According to r2SCAN, In1 Ni2 Pt1 in I-4m2 has a V/N of 14 Å³ per atom.

According to SG4, La2 Mg1 O6 Sn1 in R-3 has a calculated band-gap energy of 4.2 eV.